Calculated properties

## ZrPO4F [C2/c, monoclinic]
r2SCAN results
elastic shear modulus: 40.1 GPa
tensile modulus: 97.5 GPa
Poisson's ratio: 0.22
density ρ: 3.51 g/cc
bulk modulus −V(∂P/∂V): 33.8 GPa
universal elastic anisotropy index: 6.2

## VMnCo4Si2 [R-3m]
r2SCAN results
elastic shear modulus: 121 GPa
tensile modulus: 309 GPa
Poisson's ratio: 0.28
density ρ: 7.46 g/cc
bulk modulus −V(∂P/∂V): 232 GPa
universal elastic anisotropy index: 0.53

## AuCuCa [C2/m, monoclinic]
r2SCAN results
elastic shear modulus: 26.0 GPa
tensile modulus: 69.5 GPa
Poisson's ratio: 0.34
density ρ: 8.26 g/cc
bulk modulus −V(∂P/∂V): 69.8 GPa
universal elastic anisotropy index: 0.39

## Zn2Sc [Imma, orthorhombic]
r2SCAN results
elastic shear modulus: 54.7 GPa
tensile modulus: 136 GPa
Poisson's ratio: 0.24
density ρ: 5.68 g/cc
bulk modulus −V(∂P/∂V): 86.0 GPa
universal elastic anisotropy index: 0.34

## Mn13Tb10C18 [I-43m, cubic]
r2SCAN results
elastic shear modulus: 98.2 GPa
tensile modulus: 240 GPa
Poisson's ratio: 0.22
density ρ: 7.91 g/cc
bulk modulus −V(∂P/∂V): 144 GPa
universal elastic anisotropy index: 0.17

## AgPd9Ta2 [P4/mmm, tetragonal]
r2SCAN results
elastic shear modulus: 84.3 GPa
tensile modulus: 221 GPa
Poisson's ratio: 0.31
density ρ: 12.9 g/cc
bulk modulus −V(∂P/∂V): 194 GPa
universal elastic anisotropy index: 0.32

## Zn5AgY6 [Cmmm, orthorhombic]
r2SCAN results
elastic shear modulus: 35.3 GPa
tensile modulus: 89.9 GPa
Poisson's ratio: 0.27
density ρ: 5.86 g/cc
bulk modulus −V(∂P/∂V): 66.4 GPa
universal elastic anisotropy index: 0.44

## VCo2Se4 [C2/m, monoclinic]
r2SCAN results
elastic shear modulus: 49.9 GPa
tensile modulus: 126 GPa
Poisson's ratio: 0.26
density ρ: 6.54 g/cc
bulk modulus −V(∂P/∂V): 88.2 GPa
universal elastic anisotropy index: 0.14

## InTlI2 [Amm2, orthorhombic]
r2SCAN+rVV10 results
elastic shear modulus: 9.2 GPa
tensile modulus: 23.8 GPa
Poisson's ratio: 0.29
density ρ: 6.38 g/cc
bulk modulus −V(∂P/∂V): 18.8 GPa
universal elastic anisotropy index: 2.0

## MgFe2NbO6 [P1]
r2SCAN+U results
elastic shear modulus: 73.1 GPa
tensile modulus: 192 GPa
Poisson's ratio: 0.31
density ρ: 4.99 g/cc
bulk modulus −V(∂P/∂V): 165 GPa
universal elastic anisotropy index: 0.20

## Ni2La2Ge [Immm, orthorhombic]
r2SCAN results
elastic shear modulus: 24.7 GPa
tensile modulus: 67.7 GPa
Poisson's ratio: 0.37
density ρ: 7.69 g/cc
bulk modulus −V(∂P/∂V): 86.2 GPa
universal elastic anisotropy index: 0.93

## TaS3 [C2/m]
r2SCAN+rVV10 results
elastic shear modulus: 22.2 GPa
tensile modulus: 56.5 GPa
Poisson's ratio: 0.27
density ρ: 5.86 g/cc
bulk modulus −V(∂P/∂V): 35.5 GPa
universal elastic anisotropy index: 4.5
experiment: TaS3 (monoclinic, P21/m): density 6.2 g/cm³ (X-ray diffraction); TaS3 (orthorhombic, C2221): Young's modulus 350 GPa (298 K, along chain axis, vibrating reed)

## YSr8 [I4/mmm, tetragonal]
r2SCAN results
elastic shear modulus: 6.3 GPa
tensile modulus: 16.3 GPa
Poisson's ratio: 0.30
density ρ: 2.75 g/cc
bulk modulus −V(∂P/∂V): 13.5 GPa
universal elastic anisotropy index: 9.1

## Mg3Pt4Si2 [C2/m]
r2SCAN results
elastic shear modulus: 37.3 GPa
tensile modulus: 101 GPa
Poisson's ratio: 0.35
density ρ: 10.4 g/cc
bulk modulus −V(∂P/∂V): 92.2 GPa
universal elastic anisotropy index: 1.4

## GaRh2BaP [I4mm, tetragonal]
r2SCAN results
elastic shear modulus: 45.0 GPa
tensile modulus: 112 GPa
Poisson's ratio: 0.25
density ρ: 7.11 g/cc
bulk modulus −V(∂P/∂V): 65.1 GPa
universal elastic anisotropy index: 1.1

## Sn2ZnBeAs4 [I-42m, tetragonal]
r2SCAN results
elastic shear modulus: 40.6 GPa
tensile modulus: 101 GPa
Poisson's ratio: 0.24
density ρ: 5.35 g/cc
bulk modulus −V(∂P/∂V): 65.9 GPa
universal elastic anisotropy index: 0.45

## Ca2GeSe3 [Immm, orthorhombic]
r2SCAN+rVV10 results
elastic shear modulus: 36.3 GPa
tensile modulus: 89.7 GPa
Poisson's ratio: 0.24
density ρ: 4.36 g/cc
bulk modulus −V(∂P/∂V): 56.7 GPa
universal elastic anisotropy index: 0.89

## AlPd2Mg [P4/mmm, tetragonal]
r2SCAN results
elastic shear modulus: 46.6 GPa
tensile modulus: 126 GPa
Poisson's ratio: 0.35
density ρ: 7.40 g/cc
bulk modulus −V(∂P/∂V): 137 GPa
universal elastic anisotropy index: 2.2

## NbTa5Sb2 [P-4m2, tetragonal]
r2SCAN results
elastic shear modulus: 91.7 GPa
tensile modulus: 238 GPa
Poisson's ratio: 0.30
density ρ: 14.1 g/cc
bulk modulus −V(∂P/∂V): 196 GPa
universal elastic anisotropy index: 0.54

## Ni4IrPd3 [I4/mmm]
r2SCAN results
elastic shear modulus: 81.8 GPa
tensile modulus: 217 GPa
Poisson's ratio: 0.33
density ρ: 12 g/cc
bulk modulus −V(∂P/∂V): 206 GPa
universal elastic anisotropy index: 1.1

## Re5Dy12C15 [P-62m, hexagonal]
r2SCAN results
elastic shear modulus: 76.0 GPa
tensile modulus: 193 GPa
Poisson's ratio: 0.27
density ρ: 10.1 g/cc
bulk modulus −V(∂P/∂V): 139 GPa
universal elastic anisotropy index: 0.63

## Zn2MgF6 [P4_2/mnm, tetragonal]
r2SCAN results
elastic shear modulus: 42.6 GPa
tensile modulus: 114 GPa
Poisson's ratio: 0.33
density ρ: 4.39 g/cc
bulk modulus −V(∂P/∂V): 112 GPa
universal elastic anisotropy index: 1.7

## Ba4YPt3O12 [C2/m]
r2SCAN results
elastic shear modulus: 39.9 GPa
tensile modulus: 107 GPa
Poisson's ratio: 0.34
density ρ: 7.78 g/cc
bulk modulus −V(∂P/∂V): 108 GPa
universal elastic anisotropy index: 0.80

## FeCrP2 [Pmc2_1, orthorhombic]
r2SCAN results
elastic shear modulus: 130 GPa
tensile modulus: 302 GPa
Poisson's ratio: 0.16
density ρ: 5.87 g/cc
bulk modulus −V(∂P/∂V): 146 GPa
universal elastic anisotropy index: 0.18

## Mg5B3O9F [Pnma, orthorhombic]
r2SCAN results
elastic shear modulus: 84.3 GPa
tensile modulus: 209 GPa
Poisson's ratio: 0.24
density ρ: 3.12 g/cc
bulk modulus −V(∂P/∂V): 132 GPa
universal elastic anisotropy index: 0.13
experiment: density 3.1 g/cm³ (calculated from X-ray cell, X-ray diffraction)

## NiCaSr2Ba [P4/mmm, tetragonal]
r2SCAN results
elastic shear modulus: 10.6 GPa
tensile modulus: 26.8 GPa
Poisson's ratio: 0.26
density ρ: 3.21 g/cc
bulk modulus −V(∂P/∂V): 18.7 GPa
universal elastic anisotropy index: 0.17

## AuPtLa2Ge4 [Amm2, orthorhombic]
r2SCAN results
elastic shear modulus: 41.1 GPa
tensile modulus: 108 GPa
Poisson's ratio: 0.32
density ρ: 9.18 g/cc
bulk modulus −V(∂P/∂V): 96.7 GPa
universal elastic anisotropy index: 0.13

## InSbS4 [P2/m]
r2SCAN+rVV10 results
elastic shear modulus: 21.3 GPa
tensile modulus: 53.1 GPa
Poisson's ratio: 0.24
density ρ: 4.38 g/cc
bulk modulus −V(∂P/∂V): 24.9 GPa
universal elastic anisotropy index: 4.6

## TbTlSe2 [R-3m, rhombohedral]
r2SCAN+rVV10 results
elastic shear modulus: 27.0 GPa
tensile modulus: 67.8 GPa
Poisson's ratio: 0.26
density ρ: 7.56 g/cc
bulk modulus −V(∂P/∂V): 46.2 GPa
universal elastic anisotropy index: 0.82
experiment: TbTlSe2 (monoclinic): density 7.22 g/cm³ (X-ray)

## Ag2PdS2O8 [P-1, triclinic]
r2SCAN results
elastic shear modulus: 8.0 GPa
tensile modulus: 22.5 GPa
Poisson's ratio: 0.41
density ρ: 4.62 g/cc
bulk modulus −V(∂P/∂V): 29.5 GPa
universal elastic anisotropy index: 7.3

## Ga3Au4La2Ge [P-4m2, tetragonal]
r2SCAN results
elastic shear modulus: 32.2 GPa
tensile modulus: 87.3 GPa
Poisson's ratio: 0.36
density ρ: 10.7 g/cc
bulk modulus −V(∂P/∂V): 101 GPa
universal elastic anisotropy index: 0.49

## Al2Co3Nb [P4/mmm, tetragonal]
r2SCAN results
elastic shear modulus: 107 GPa
tensile modulus: 263 GPa
Poisson's ratio: 0.23
density ρ: 7.18 g/cc
bulk modulus −V(∂P/∂V): 160 GPa
universal elastic anisotropy index: 0.48